DFT results

Ca2Mo3O8 [#2] by derived from Berry phases for the Born charges (r2SCAN+U) → maximum principal value of the molybdenum Born effective charge tensor 6.75 e